Cr2VWO8 (C2/m), transition: Curie by r²SCAN+U fit to orders -> spin stiffness D (fit to magnetic orderings) 40 meV Å²
CdMnVO4 (Imma), transition: Curie by r²SCAN+U fit to orders -> spin stiffness D (fit to magnetic orderings) 19 meV Å²